According to HSE06, the H-P pair (H(i)–P(Si)) in zircon-type ZrSiO4 (in its lowest form at each charge) (remark: not checked against measurements) has a change in defect formation energy at +1.5% volumetric strain under hydrostatic deformation, charge state -2, Fermi level at the VBM of -204 meV, a strain-induced shift in formation energy under -2% in-plane biaxial strain on (001), q = -2, EF = E_VBM of 21 meV, a strain-induced shift in formation energy under +2% in-plane biaxial strain on (001), q = -2, EF = E_VBM of -119 meV, a formation enthalpy change of the defect in charge state -2 with uniaxial loading along [100] to -1% strain, preferred orientation, Fermi energy at the valence-band edge of -6 meV and a formation enthalpy change of the defect in charge state -2 with uniaxial loading along [100] to +1% strain, preferred orientation, Fermi energy at the valence-band edge of -28 meV.